DFT results

transition-state theory on r2SCAN+rVV10 (no better than guessing on published processes) gives the initial uptake of tetraisopropoxohafnium with no inhibitor on amorphous MoO3 surface (4.1 OH nm⁻²) representing the native oxide on Mo relative to the amorphous SiO2 surface (4.1 OH nm⁻²) (precursor pressure of 10 Pa) (remark: this method missed its lab check on sticking probabilities; first steps on ideal surfaces, not a film's selectivity; one patch of a glass that a learned potential made; the slab has a lower form; this approach missed its lab check on selectivity; uptake on oxidised Mo may be too high) a log₁₀ of the uptake selectivity ratio, oxidized Mo over SiO2, at 150 °C of 0.0, a log₁₀ of the uptake selectivity ratio, oxidized Mo over SiO2, at 250 °C of 0.0 and a log₁₀ of the uptake selectivity ratio, oxidized Mo over SiO2, at 350 °C of 0.0.